With HSE06, we obtain for ScInS2 (space group #160) (under 1 GPa) a calculated smallest direct gap of 2.145 eV.
Calculations on Li2ZnGeTe4 (space group #121) with HSE06 yield a calculated smallest direct gap of 1.377 eV and a hole mass (harmonic mean over directions) of 0.372 m_e.
Calculations on Hg3ZnS2Te2 (space group #156) (cell parameters taken from Cd3ZnS2Te2) with PBE0 (remark: doubtful: the run may have ended in a false, metastable or unconverged electronic or spin state) yield a calculated smallest direct gap of 0.562 eV.
Calculations on Zn2PtO4 (space group #65) with HSE06 yield a calculated smallest direct gap of 2.909 eV.